First-principles data

CsTlO2 (space group R3m) | DFT (PBEsol) | single-crystal elastic constant C13: 36.59 GPa | single-crystal elastic constant C33: 148.6 GPa | single-crystal elastic constant C44: 13.65 GPa | isotropic Poisson ratio (VRH): 0.366 | longitudinal sound speed in the polycrystalline material: 3.551 km s⁻¹ | transverse wave speed c<sub>T</sub> in a polycrystalline solid: 1.630 km s⁻¹
Hf<sub>2</sub>CuIn (space group P4/mmm) | DFT (PBEsol) | single-crystal elastic constant C13: 109.8 GPa | single-crystal elastic constant C33: 151.9 GPa | single-crystal elastic constant C44: 61.81 GPa | Drude plasma energy ħω_p averaged over directions: 3.776 eV | intraband plasma frequency ω<sub>p</sub> (E ∥ ab): 3.974 eV | c-axis Drude plasma frequency: 3.345 eV
Zn<sub>7</sub>Se<sub>6</sub>Te (space group R3m) | DFT (PBEsol) | single-crystal elastic constant C13: 36.85 GPa | single-crystal elastic constant C33: 113.9 GPa | single-crystal elastic constant C44: 24.24 GPa | isotropic Poisson ratio (VRH): 0.304 | longitudinal sound speed in the polycrystalline material: 4.280 km s⁻¹ | transverse wave speed c<sub>T</sub> in a polycrystalline solid: 2.269 km s⁻¹
Li<sub>2</sub>TlAlSe<sub>4</sub> (space group I-4) | vdW-DF-C09 | single-crystal elastic constant C13: 30.23 GPa | single-crystal elastic constant C33: 47.77 GPa | single-crystal elastic constant C44: 19.50 GPa | isotropic Poisson ratio (VRH): 0.331 | longitudinal sound speed in the polycrystalline material: 3.306 km s⁻¹ | transverse wave speed c<sub>T</sub> in a polycrystalline solid: 1.662 km s⁻¹
SrCa2N2 (space group P-3m1) | DFT (PBEsol) | single-crystal elastic constant C13: 52.67 GPa | single-crystal elastic constant C33: 74.31 GPa | single-crystal elastic constant C44: 49.41 GPa | isotropic Poisson ratio (VRH): 0.308 | longitudinal sound speed in the polycrystalline material: 5.520 km s⁻¹ | transverse wave speed c<sub>T</sub> in a polycrystalline solid: 2.906 km s⁻¹
Al<sub>7</sub>P<sub>5</sub>As<sub>2</sub> (space group R3m) | DFT (PBEsol) | single-crystal elastic constant C13: 44.26 GPa | single-crystal elastic constant C33: 158.8 GPa | single-crystal elastic constant C44: 38.53 GPa | isotropic Poisson ratio (VRH): 0.274 | calculated Vickers hardness (empirical relation): 6.618 GPa | longitudinal sound speed in the polycrystalline material: 7.128 km s⁻¹
WNi<sub>3</sub> (space group I4/mmm) | HSE06 hybrid DFT | single-crystal elastic constant C13: 210.7 GPa | single-crystal elastic constant C33: 387.6 GPa | single-crystal elastic constant C44: 153.8 GPa | isotropic Poisson ratio (VRH): 0.330 | longitudinal sound speed in the polycrystalline material: 5.654 km s⁻¹ | transverse wave speed c<sub>T</sub> in a polycrystalline solid: 2.846 km s⁻¹
LuCoH<sub>6</sub> (space group R-3m) | DFT-LDA | single-crystal elastic constant C13: 52.96 GPa | single-crystal elastic constant C33: 163.8 GPa | single-crystal elastic constant C44: 51.49 GPa | isotropic Poisson ratio (VRH): 0.240 | longitudinal sound speed in the polycrystalline material: 4.930 km s⁻¹ | transverse wave speed c<sub>T</sub> in a polycrystalline solid: 2.884 km s⁻¹
Al<sub>4</sub>PAs<sub>2</sub>Sb (space group I-4) | DFT (PBEsol) | single-crystal elastic constant C13: 52.81 GPa | single-crystal elastic constant C33: 103.2 GPa | single-crystal elastic constant C44: 48.56 GPa | isotropic Poisson ratio (VRH): 0.272 | calculated Vickers hardness (empirical relation): 5.680 GPa | longitudinal sound speed in the polycrystalline material: 5.769 km s⁻¹
Be3CdSe2Te2 (space group R3m) | DFT (PBEsol) | single-crystal elastic constant C13: 33.73 GPa | single-crystal elastic constant C33: 133.0 GPa | single-crystal elastic constant C44: 27.02 GPa | isotropic Poisson ratio (VRH): 0.275 | longitudinal sound speed in the polycrystalline material: 4.444 km s⁻¹ | transverse wave speed c<sub>T</sub> in a polycrystalline solid: 2.474 km s⁻¹
SnGe<sub>2</sub>STe<sub>2</sub> (space group P3m1) | DFT (PBEsol) | single-crystal elastic constant C13: 28.44 GPa | single-crystal elastic constant C33: 54.02 GPa | single-crystal elastic constant C44: 38.11 GPa | isotropic Poisson ratio (VRH): 0.227 | longitudinal sound speed in the polycrystalline material: 3.748 km s⁻¹ | transverse wave speed c<sub>T</sub> in a polycrystalline solid: 2.228 km s⁻¹
MgAg2GeS4 (space group I-42m) | DFT (PBEsol) | single-crystal elastic constant C13: 57.26 GPa | single-crystal elastic constant C33: 80.71 GPa | single-crystal elastic constant C44: 23.67 GPa | isotropic Poisson ratio (VRH): 0.379 | longitudinal sound speed in the polycrystalline material: 4.572 km s⁻¹ | transverse wave speed c<sub>T</sub> in a polycrystalline solid: 2.020 km s⁻¹